ScTiAu2 [Pmm2], superlattice with a 1 + 1 repeat; DFT (PBEsol); mean bond length at the Sc site for 12-fold coordination: 2.941 Å